## AgKO in I4/mmm, #139, Cd atom occupying an Ag lattice site (Cd_Ag), in the growth that favours it most
r²SCAN with HSE06 band edges results
formation energy for EF in the middle of the band gap: 0.97 eV

## NiTi2B2 in Cmmm, #65
r²SCAN with spin–orbit coupling results
local orbital moment on Ni with [1 −0.04 0] as the spin quantisation axis: 0.023 Bohr magnetons
local orbital moment on Ni with [0.46 1 0] as the spin quantisation axis: 0.018 Bohr magnetons

## PtIr2 in I4/mmm, #139
DFT-r2SCAN results
Vzz(Ir): -1.40 ×10²¹ V/m²
iridium electric field gradient (EFG) asymmetry parameter: 0.00
Ir NQCC (absolute value): 27.6 MHz
position of the highest-frequency peak in the iridium NQR spectrum: 13.8 MHz
Vzz(Pt): 0.40 ×10²¹ V/m²
platinum electric field gradient (EFG) asymmetry parameter: 0.00

## CeThPt6 in P4/mmm
DFT-r2SCAN results
mean Ce Bader volume: 16.0 Å³
mean Th Bader volume: 17.4 Å³
mean Pt Bader volume: 18.9 Å³

## VYO3 in P21/c, #14
r²SCAN+U results
net spin moment: 0.00 Bohr magnetons per atom

## AuPd4Ba2Sb3 in P-4m2, #115, 197Au nuclear gamma resonance (NGR) spectrum
DFT-r2SCAN results
nuclear quadrupole splitting of Au: 1.67 mm/s
Vzz(Au): 15.8 ×10²¹ V/m²
gold electric field gradient (EFG) asymmetry parameter: 0.00

## IrNi8Sc3 in R3m, #160
DFT-r2SCAN results
Vzz(Ir): 0.28 ×10²¹ V/m²
iridium electric field gradient (EFG) asymmetry parameter: 0.00
Ir NQCC (absolute value): 5.56 MHz
position of the highest-frequency peak in the iridium NQR spectrum: 2.78 MHz

## monoclinic ZrO2 in P21/c, N on O's site next to Sr on Zr's site
DFT-r2SCAN results
remark: N_O–Sr_Zr(+5) may not be converged
metastable charge-state transition level (5+/4+) referenced to the VBM: -0.44 eV